First-principles data

Compound, Case, Method, Remark, First adiabatic ionization energy (cation relaxes to a rearranged structure) [eV], EA_v [eV], Electron affinity E(optimized neutral) − E(optimized anion) [eV], Vertical detachment energy (VDE) of the anion [eV]
gaseous SiClBrI2, name: bromochlorodiiodosilane, ωB97M-V//ωB97X-D3(BJ), not checked against measurements, 9.39, 0.36, 1.59, 2.77